DFT results

[PBEsol] orthorhombic Si₂N₂O (space group Cmc2₁), sinoite-type, c < b < a setting, (100)[001] shear, all other stress components relaxed: true shear stress (at 1.4% shear strain) = 0.80 GPa, true shear stress (at 3.5% shear strain) = 2.01 GPa, true shear stress (at 7% shear strain) = 4.02 GPa, true shear stress (at 10.5% shear strain) = 6.06 GPa, true shear stress (at 14% shear strain) = 8.08 GPa, true shear stress (at 17.5% shear strain) = 10.1 GPa
[RPBE] GaAs (space group F4̄3m), ordered substitutional alloy with Bi occupying 1/8 of the As sites, charge-neutral Ga₈As₇Bi cell with F4̄3m symmetry, sheared on the (111) plane in the [112̄] direction, remaining stresses relaxed to zero: true shear stress (at 21% shear strain) = 3.98 GPa, true shear stress (at 24.5% shear strain) = 4.22 GPa, true shear stress (at 28% shear strain) = 4.26 GPa, true shear stress (at 31.5% shear strain) = 4.14 GPa
[r2SCAN] trigonal Si₃N₄ (space group P31c), α-Si₃N₄-type, shear plane (0001), shear direction [1̄21̄0], stress-free in all other components (remark: the indices depend on the axes' setting, which may be turned 180° about c from the usual one): true shear stress (at 21% shear strain) = 27.1 GPa, true shear stress (at 24.5% shear strain) = 30.9 GPa, true shear stress (at 28% shear strain) = 34.5 GPa, true shear stress (at 29.8% shear strain) = 36.1 GPa, true shear stress (at 30.6% shear strain) = 36.4 GPa
[PBEsol] tetragonal TiBaO₃ (space group P4mm), tetragonal perovskite, sheared along [100] on the (011) plane, otherwise stress-free (remark: in r2SCAN the structure is unstable, or nearly so, even before it's strained; the structure may change to another form before the highest stress): true shear stress (at 1.92% shear strain) = 1.75 GPa, true shear stress (at 2.4% shear strain) = 2.33 GPa, true shear stress (at 3.5% shear strain) = 3.48 GPa, true shear stress (at 7% shear strain) = 7.04 GPa, true shear stress (at 10.5% shear strain) = 10.1 GPa, true shear stress (at 14% shear strain) = 12.4 GPa
[RPBE] Ge (space group Fd3̄m), ordered substitutional alloy with C occupying 1/16 of the Ge sites, charge-neutral Ge₁₅C cell with F4̄3m symmetry, sheared on the (111) plane in the [112̄] direction, remaining stresses relaxed to zero: true shear stress (at 21% shear strain) = 4.58 GPa, true shear stress (at 24.5% shear strain) = 4.65 GPa, true shear stress (at 26.2% shear strain) = 4.59 GPa, true shear stress (at 28% shear strain) = 4.46 GPa
[PBEsol] cubic InAs (space group F4̄3m), (111)[112̄] shear superimposed on a constant hydrostatic tensile stress of 2 GPa, other stress components relaxed, stress and strain relative to the hydrostatic state: true shear stress (at 21% shear strain) = 2.97 GPa, true shear stress (at 24.5% shear strain) = 3.20 GPa, true shear stress (at 28% shear strain) = 3.38 GPa, true shear stress (at 31.5% shear strain) = 3.48 GPa, true shear stress (at 35% shear strain) = 3.49 GPa, true shear stress (at 38.5% shear strain) = 3.41 GPa
[PBEsol] cubic Fe (space group Im3̄m), under (110)[001] shear, all other stress components relaxed (remark: functionals differ widely for this metal; past the first instability in PBEsol): true shear stress (at 24.5% shear strain) = 19.6 GPa, true shear stress (at 28% shear strain) = 20.0 GPa, true shear stress (at 31.5% shear strain) = 19.6 GPa, true shear stress (at 35% shear strain) = 18.6 GPa
[PBEsol] InP (space group F4̄3m), ordered substitutional alloy with Sb occupying 1/8 of the P sites, charge-neutral In₈P₇Sb cell with F4̄3m symmetry, sheared on the (111) plane in the [112̄] direction, remaining stresses relaxed to zero: true shear stress (at 1.4% shear strain) = 0.32 GPa, true shear stress (at 3.5% shear strain) = 0.78 GPa, true shear stress (at 7% shear strain) = 1.45 GPa, true shear stress (at 10.5% shear strain) = 2.03 GPa, true shear stress (at 14% shear strain) = 2.50 GPa, true shear stress (at 17.5% shear strain) = 2.89 GPa